ωB97M-V//ωB97X-D3(BJ) predicts that the gas-phase dissociation TaH2F2 → TaHF2 + H (remark: not checked against measurements; a ground state's spin is unsure) has a bond dissociation energy (BDE) at 0 K of 3.09 eV.
r2SCAN-D4//ωB97X-D3(BJ) predicts that the gas-phase dissociation WHF2 → WF2 + H (remark: not checked against measurements; a ground state's spin is unsure) has a bond dissociation energy (BDE) at 0 K of 2.93 eV.
PBE0-D3(BJ)//ωB97X-D3(BJ) predicts that the gas-phase dissociation tBuF → tBu + F (parent molecule: tert-butyl fluoride) (remark: not checked against measurements) has a bond dissociation energy (BDE) at 0 K of 4.75 eV.
B2GP-PLYP-D3(BJ)//ωB97X-D3(BJ) gives the reaction Ir(SiH₃)(CO)₄(g) → Ir(SiH₃)(CO)₃(g) + CO(g) (remark: not checked against measurements) a bond dissociation energy (BDE) at 0 K of 1.30 eV.
B2GP-PLYP-D3(BJ)//ωB97X-D3(BJ) gives the gas-phase dissociation Ti(MeCp)I3 → Ti(MeCp)I2 + I (remark: not checked against measurements) a bond dissociation energy (BDE) at 0 K of 2.81 eV.
B2GP-PLYP-D3(BJ)//ωB97X-D3(BJ) predicts that the WSF + F channel of gas-phase WSF₂ dissociation (remark: not checked against measurements) has a bond dissociation energy (BDE) at 0 K of 6.18 eV.
r2SCAN-D4//ωB97X-D3(BJ) gives the gas-phase dissociation SnCl2(OEt) → SnCl(OEt) + Cl (remark: not checked against measurements) a bond dissociation energy (BDE) at 0 K of 2.01 eV.
PBE0-D3(BJ)//ωB97X-D3(BJ) gives the gas-phase dissociation HNEt2 → NHEt + C2H5 (parent molecule: diethylamine) (remark: not checked against measurements) a bond dissociation energy (BDE) at 0 K of 3.31 eV.